| Crystal | Case | Functional | Remark | Result |
|---|---|---|---|---|
| bare GaAs(111)A-(2×2) | neutral S atom on As's site, 1.66 nm² cell | r²SCAN+rVV10 | - | mean length of the S atom's bonds to the host (in the second atomic layer (a threefold site)) 2.36 Å; mean length of the S atom's bonds to the host (in the fourth atomic layer) 2.47 Å; mean length of the S atom's bonds to the host (in the sixth atomic layer) 2.46 Å |
| (11-20) face of 4H-SiC terminated by hydrogen | neutral S atom on C's site, 1.07 nm² cell | r²SCAN+rVV10 | includes a rearrangement of the surface | mean length of the S atom's bonds to the host (in the fourth atomic layer) 2.24 Å |